Within PBEsol, the (10-10) facet of hexagonal AuErSn (space group P6_3mc) (4.0 Å slab) (remark: doubtful) is found to have a DOS within ~0.2 eV of E_F of 3.061 states/eV per atom.
Within r2SCAN+D3(BJ), Zr4Sn (space group Imma) is found to have a DOS within ~0.4 eV of E_F of 1.047 states/eV per atom.
Neutral antisite Nb on the W sublattice (Nb_W) (site 3 of 3) in trigonal NbS5Se3W3 (space group P3m1) (supercell of 36 atoms) was studied in r2SCAN+D3(BJ), where its average nearest-neighbor outward relaxation at the defect site equals 0.033 Å and its largest host-atom relaxation distance equals 0.051 Å.
A neutral Pd-on-Cd antisite in CaPdCd (space group Pnma) (24-atom cell, from the pure elements) was studied in PET-OMAD-S (machine-learned potential), where its defect formation energy equals 0.13 eV.
Cu on the Au site (Cu_Au) (3-fold site) in monoclinic Al2Au4Sr3 (space group C2/m) (1 out of 12) was studied in PBEsol, where its DOS within ~0.4 eV of E_F equals 0.556 states/eV per atom.
Within MS0, Sc4BiTe3 (space group I4/mmm) (remark: doubtful: it includes the strain energy of another functional's geometry) is found to have an enthalpy of formation of -1.06 eV per atom.
Within HSE06, the (010) facet of orthorhombic Ag4CuIn (space group Amm2) (8.8 Å slab) is found to have an E_vac − E_F of 3.93 eV.
As on the N site (As_N) (next to 2 Al and 2 Ga) in orthorhombic Al2GaInN4 (space group Amm2) (1 out of 32) was studied in MACE-MPA-0+D3(BJ) (machine-learned potential), where its energy of substitution equals 2.20 eV.
Within r2SCAN, the (001) facet of orthorhombic Ag2In (space group Cmcm) (7.2 Å slab) is found to have a surface energy γ of 0.68 J/m².
Within HISS, the (010) facet of monoclinic MgN6Sc5 (space group C2/m) (4.7 Å slab) is found to have a DOS within ~0.2 eV of E_F of 0.287 states/eV per atom.
Within HISS, hexagonal Cu4Ge2Mn3 (space group P-62m) is found to have a total magnetic moment per atom of 1.32 μ_B/atom.
Within r2SCAN, a neutral Ge vacancy (site 4 of 10) in Ge10SiC (space group Cm) (36-atom cell, from the pure elements) is found to have a defect formation energy of 2.56 eV.
A 2D sheet of monoclinic HfSe3TeZr (space group C2/m) (2-layer slab) was studied in HSE06+D3, where its calculated direct band gap equals 0.546 eV.
triclinic Nb3O12Sn2Ta (space group P1) was studied in PBEsol (remark: doubtful), where its conduction-band effective mass equals 1.64 m0.
Within r2SCAN+D3(BJ), orthorhombic N2TaW (space group Cmc2_1) is found to have an atomic volume of 10.4 Å3/atom.
Within r2SCAN+D3(BJ), rhombohedral As2STe2 (space group R-3m) (remark: doubtful) is found to have a m_h* (harmonic average over directions) of 0.294 m0.
The (10-11) facet of hexagonal Cu2Nb (space group P6/mmm) (10.5 Å slab) was studied in HISS, where its calculated bandgap equals 0.00 eV.
rhombohedral Co3Rh2Ru2 (space group R3m) was studied in PBEsol, where its minimum optical phonon frequency ω_min at the Γ point (imaginary modes negative) equals 63.03 1/cm.
Within r2SCAN, a neutral C-on-N antisite in ZnCN2 (space group R-3m) (32-atom cell) is found to have an average nearest-neighbor outward relaxation at the defect site of 0.035 Å and a largest host-atom relaxation distance of 0.058 Å.
Within r2SCAN, monoclinic As4BiLa6Sb (space group C2) is found to have a DOS within ~0.4 eV of E_F of 0.134 states/eV per atom.
monoclinic Ge5Nb2SiTi (space group C2) was studied in HSE03, where its DOS within ~0.4 eV of E_F equals 0.262 states/eV per atom and its mixing energy relative to TiNb2Ge6 and TiNb2Si6 in the C222 structure equals 10.27 meV atom⁻¹.
Zr substituting for Ca in CaYPd6 (space group P4/mmm) (1 in 4) was studied in r2SCAN, where its DOS within ~0.4 eV of E_F equals 0.631 states/eV per atom.
Within HSE06, the (11-20) facet of trigonal Al2Au2LaZn (space group P-3m1) (6.6 Å slab) is found to have a calculated bandgap of 0.00 eV.
Within PBEsol, FePtNi2 (space group I4/mmm) (remark: without LO-TO splitting) is found to have a highest optical phonon frequency at Γ of 242 1/cm.
Within HSE06, the (11-20) facet of hexagonal GaSrZn (space group P6_3/mmc) (6.8 Å slab) (remark: doubtful: it includes the strain energy of another functional's geometry) is found to have a surface energy γ of 0.86 J/m².
Within HSE06, a neutral N vacancy (site 4 of 4) in Y6ScAlN8 (space group P2/m) (32-atom cell, from the pure elements) (remark: doubtful: it includes the strain energy of another functional's geometry) is found to have a defect formation energy of 3.69 eV.
Within r2SCAN+D3(BJ), a 2D sheet of monoclinic NbS8SnTi2 (space group C2) (1L) is found to have an E_vac − E_F of 5.71 eV.
Within EAM (force field), the (101) surface of Ta3WMo2 (space group P4/mmm) (12.1 Å film) is found to have a surface energy γ of 2.57 J/m².
O substituting for F in Fr2NaRhF6 (space group Fm-3m) (1 in 18) was studied in r2SCAN, where its unit-cell parameter a equals 8.867 Å, its average distance from the impurity site to its closest neighbour equals 1.841 Å and its relative variation of the volume per atom equals 0.092 %.
Within PBEsol, a neutral Ta vacancy (V_Ta) in tetragonal Cu2RhTa (space group I-4m2) (supercell of 36 atoms) is found to have a DOS within ~0.4 eV of E_F of 0.437 states/eV per atom.
Within PBEsol, the (11-20) facet of trigonal Co6NiPd (space group P3m1) (6.3 Å slab) is found to have a total magnetic moment per atom of 1.46 μ_B/atom.
Within WC, the (110) facet of monoclinic AuFeSb4 (space group P2/m) (9.4 Å slab) (remark: doubtful: it includes the strain energy of another functional's geometry) is found to have a surface energy γ of 0.70 J/m².